DFT results

PtPb4/Si(111) by r²SCAN => interface energy 0.47 J/m²
YNi3 on AlGaN2(000-1) by r²SCAN => interface energy 1.04 J/m²